{"formula": "Ni-Ir-Zn compound Ni5IrZn4", "sg": "#123", "xc": "r²SCAN", "sizes of spin moments (with spin-orbit coupling, Ir) [μB]": 0.56, "net spin moment (with spin-orbit coupling) [μB per formula unit]": 1.35}